1. BaIrNiAs2 (I-4m2): r2SCAN+rVV10 mean density of states in a window of roughly ±0.2 eV centred on E_F 0.869 states/eV per atom
2. Cu3Ti-type Cu3Sn: PBEsol mean density of states in a window of roughly ±0.2 eV centred on E_F 0.266 states/eV per atom
3. Ti2AlN MAX phase, +2% uniaxial strain along [1-100], other dimensions held: LDA mean density of states in a window of roughly ±0.2 eV centred on E_F 0.458 states/eV per atom, elastic strain energy 5.188 meV per atom, applied uniaxial stress (σ > 0 for tension) 6.509 GPa
4. ScNi2P2 (No. 139): SCAN mean density of states in a window of roughly ±0.2 eV centred on E_F 0.279 states/eV per atom
5. Pt6CdAg3 (Pm), +2.25% biaxial strain in the (010) plane: r2SCAN mean density of states in a window of roughly ±0.2 eV centred on E_F 0.566 states/eV per atom, mean in-plane stress σ_∥ (positive = tensile) 6.708 GPa
6. Fe7Ga (I4/mmm): AM05 mean density of states in a window of roughly ±0.2 eV centred on E_F 0.726 states/eV per atom, spin polarization around the Fermi energy -24.39 %, highest spin moment of any atom 2.415 Bohr magnetons
7. SrCaAuGa (No. 160): r2SCAN+rVV10 mean density of states in a window of roughly ±0.2 eV centred on E_F 0.680 states/eV per atom, average band velocity magnitude at E_F 4.464 10⁵ m/s
8. Ca3CoC4 (No. 12), +1% biaxial strain in the (100) plane, other dimensions held: PBEsol mean density of states in a window of roughly ±0.2 eV centred on E_F 0.307 states/eV per atom, elastic strain energy 1.434 meV per atom, mean in-plane stress σ_∥ (positive = tensile) 1.482 GPa
9. SnTe3 (No. 123): r2SCAN (remark: doubtful) mean density of states in a window of roughly ±0.2 eV centred on E_F 0.488 states/eV per atom, average band velocity magnitude at E_F 9.738 10⁵ m/s
10. Hf2V2CN2 (No. 44), on the lattice of Hf2Nb2CN2: PBEsol mean density of states in a window of roughly ±0.2 eV centred on E_F 0.612 states/eV per atom
11. Mn5Si (Cmmm): WC mean density of states in a window of roughly ±0.2 eV centred on E_F 1.209 states/eV per atom, spin polarization around the Fermi energy 39.69 %, highest spin moment of any atom 2.103 Bohr magnetons
12. Mg3Y2Hf (P4/mmm): WC mean density of states in a window of roughly ±0.2 eV centred on E_F 1.097 states/eV per atom